Simulation summary

compound; space group; case; functional; remark; result
h-BN; P63/mmc; Al on B's site next to a vacancy of N, at the measured lattice, charge 0, spin 1/2, about C2 symmetry, nucleus: N with 3 B at 1.44 to 1.45 Å, 3.78 Å from the atom with the most spin, mean of 2 alike; PBEsol on HSE06 geometries; -; "a_iso(¹⁴N) 0.91 MHz; nitrogen-14 anisotropic hyperfine parameter (A∥ − a)/2 0.18 MHz; ¹⁴N nuclear quadrupole coupling constant 0.02 MHz; net unpaired spin inside the atomic Voronoi polyhedron 0.002 electrons"
HZO; Pc; (V_{O} + V_{Zr}) complex, on the O site with 1 Hf + 2 Zr neighbours at a mean 2.11 Å, net spin 1 μB at charge +1 and 0 μB at charge 0, in a metastable form at charge +1; HSE06; such values missed their lab check; PL band width W(0 K) for electron capture by the +1 state 0.58 eV
reaction Ti(N(CH3)2)3(Cp)* → Ti(N(CH3)2)3* + (Cp)* on N/Ti-terminated TiN(100); -; -; harmonic transition-state theory on r²SCAN+rVV10//rev-vdW-DF2; "the same calculation in rev-vdW-DF2 missed its lab check on barriers; the saddle is mainly another motion than the bond's breaking"; "base-10 logarithm of the forward reaction rate constant in s⁻¹ at 200 °C 5.1; base-10 logarithm of the forward reaction rate constant in s⁻¹ at 300 °C 6.6; base-10 logarithm of the forward reaction rate constant in s⁻¹ at 400 °C 7.6; base-10 logarithm of the per-site reverse rate constant in s⁻¹ at 300 °C and unit coverages -5.1; log₁₀ of the surface reaction probability per collision from the gas phase at 300 °C -0.7"
gas-phase dissociative electron attachment e⁻ + BMe2(dmp) → BMe2 + dmp⁻; -; dmp: 3-dimethylaminopropyl; r²SCAN-D4//ωB97X-D3(BJ); not checked against measurements; thermochemical threshold Eth(0 K) 4.61 eV
gas-phase reaction Ti(CH3O)I3 + CH3OH → Ti(CH3O)2I2 + HI; -; -; r²SCAN-D4//ωB97X-D3(BJ); the same calculation in ωB97M-V missed its lab check on activation energies; enthalpic barrier at 298 K from infinitely separated reactants along the singlet reaction path -2.4 kJ/mol
second transition state in the aqueous cleavage of the In-O bond of In(OH)2(H2O)-OIn(OH)2(H2O) (a cluster model of In2O3) by oxalic acid; -; "3 further explicit waters, etchant at 1 mol/L, a path on which the metal first binds the new group; at this point: In-O forms"; ωB97M-V/SMD//B3LYP-D4; -; "In-O Wiberg bond order (bond to the leaving group) 0.40; Wiberg bond order of the In–O bond being formed 0.08"
amorphous indium zinc oxide (1:3 In:Zn) with one O replaced by F; -; mean over sites; DD-PBE0; "a learned potential made the glass; not checked against measurements; a lower hop is often missed; one hop doesn't show how mobile it is"; lowest Em for one F hop, q = +1 1.62 eV
freestanding (101)-oriented tetragonal Hf0.5Zr0.5O2 (P42/nmc) thin film with a thickness of 6 cation layers; -; indexed on a 3.6 × 3.6 × 5.2 Å cell, Hf and Zr in alternate planes, 1×2 cell, bare, doped with 2 Y for Hf and 1 O vacancy per 90 Å² cell, dopants in the middle layers; r²SCAN on r²SCAN+rVV10 geometries; "not checked against measurements; its sign can depend on which middle layer the dopants took"; ΔE_vac(doped) − ΔE_vac(undoped), both taken as the originally higher-E_vac face minus the originally lower one 0.05 eV